Crystal & Symmetry & Case & Method & Remark & Result \\
\hline
Pb2MgS2Se & P-3m1 & +3% biaxial strain in the (0001) plane, other dimensions held & rev-vdW-DF2 & doubtful; without LO-TO splitting & top zone-centre optical mode 322 cm^-1 \\
vacancy-ordered double perovskite cesium tin(IV) bromide & Fm-3m, cubic & - & HSEsol & - & theoretical direct gap Eg,dir 2.305 eV \\